Zr$_4$In$_3$C$_6$ (P6$_3$/mmc); r²SCAN; cell volume per atom: 14.4 Å³ per atom
Mn$_3$CoB$_4$ (Pm); r²SCAN; cell volume per atom: 8.2 Å³ per atom
Cu$_{18}$Sc$_{17}$RhO$_{36}$ (P$\bar{3}$m1); r²SCANh; cell volume per atom: 12.6 Å³ per atom
Mg$_4$Hg$_3$ZnSi$_8$P$_{16}$ (I$\bar{4}$); r²SCANh; cell volume per atom: 20.6 Å³ per atom
TlDySe$_2$ (R$\bar{3}$m); r²SCAN; cell volume per atom: 29.0 Å³ per atom
In$_2$TeSe$_2$ (R$\bar{3}$m); r²SCAN; cell volume per atom: 28.3 Å³ per atom
NpTe$_3$ (Cmcm); r²SCAN+rVV10; cell volume per atom: 30.9 Å³ per atom
magnesium orthostannate (Pbam); HSE; cell volume per atom: 11.1 Å³ per atom
Sc$_{31}$AlO$_{32}$(O$_2$)$_{16}$ (Cm); r²SCAN; cell volume per atom: 10.5 Å³ per atom
Al$_5$O$_3$N$_3$ (Pmm2); r²SCAN; cell volume per atom: 11.3 Å³ per atom
monoclinic LiLaSe₂ (P2₁/c); r²SCAN; cell volume per atom: 24.5 Å³ per atom
Zn$_8$TeSe$_7$ (F$\bar{4}$3m); r²SCAN; cell volume per atom: 23.4 Å³ per atom
Cu2BeGeTe4 (I-42m); r²SCAN; cell volume per atom: 25.7 Å³ per atom
In3SbSe2 (I4/mmm); r²SCAN+rVV10; cell volume per atom: 25.7 Å³ per atom
Sr$_2$PbTeO$_6$ (C2/m); HSE; cell volume per atom: 15.2 Å³ per atom
Be$_{15}$CrO$_{16}$ (Cm); r²SCAN; cell volume per atom: 7.2 Å³ per atom